DFT results

1. Sn5Yb3 (Cmcm, orthorhombic): r2SCAN average net Bader charge per Yb atom 1.31 e, average net Bader charge per Sn atom -0.79 e
2. CaGeB2O6 (R-3, rhombohedral): r2SCAN electron DOS mass m_de 1.5 m₀, conduction band effective density of states N_c at 300 K 4.8e+19 cm⁻³, energy separation between the two lowest conduction bands 2.02 eV, hole effective mass 4.8 m₀, hole DOS effective mass 14 m₀, VB effective density of states at 300 K 1.3e+21 cm⁻³
3. Pb2Li6O7 (P-1, triclinic): HSE06 calculated smallest direct band-gap energy E_g,dir 2.84 eV, calculated band gap with SOC 2.82 eV, calculated minimum direct band gap with spin-orbit coupling 2.85 eV
4. ZrIn2Se3 (P21/m, monoclinic): r²SCAN + SOC spin splitting of the valence band 0.00 meV, linear-in-k valence-band spin-splitting parameter 0.00 eV Å, conduction band spin-splitting energy 0.00 meV, coefficient α of the linear-in-k spin splitting in the conduction band 0.00 eV Å
5. Cr3Nb2Si (P63/mmc, hexagonal): r2SCAN product of resistivity and electron mean free path along the least favourable axis 23.6 ×10⁻¹⁶ Ω m²
6. Zn2Au3Sr2 (Cmcm, orthorhombic): r2SCAN volume per atom 23 A^3/atom
7. InMg3Ba2 (R-3m, rhombohedral): r2SCAN calculated electronic band gap 0.0 eV
8. InPd8 (I4/mmm, tetragonal): r2SCAN bulk modulus 176 GPa
9. K3PmCl6 (P21/c): r²SCAN+rVV10 energy separation between the two highest valence bands 0.00 eV
10. Co2TiSc3 (Cmcm, orthorhombic): r2SCAN product of resistivity and electron mean free path along the least favourable axis 23.6 ×10⁻¹⁶ Ω m², transport spin polarization -25 %
11. PbKRb2Br6 (P21/c, monoclinic): r²SCAN+rVV10 formation energy -1.5 eV per atom
12. MgSrTe2 (R-3m, rhombohedral): HSE06 calculated smallest direct band-gap energy E_g,dir 2.89 eV, calculated band gap with SOC 2.23 eV, calculated minimum direct band gap with spin-orbit coupling 2.64 eV
13. Sr2Pd6Ge (P-3m1): r2SCAN average Bader volume of Sr 16.8 Å³, average Bader volume of Pd 20.4 Å³, average Bader volume of Ge 15.2 Å³
14. C16H21BrO (P21, monoclinic): r²SCAN+rVV10 hole effective mass along b 1.8 m₀, hole band mass in a direction inclined at 16° to [100] 31 m₀
15. CdCu2SiTe2S2 (Fmm2, orthorhombic): r2SCAN electron effective mass 0.24 m₀
16. Ag5DyBa2S6 (C2/m, monoclinic): HSE06 (remark: 4f levels left out) calculated smallest direct band-gap energy E_g,dir 2.43 eV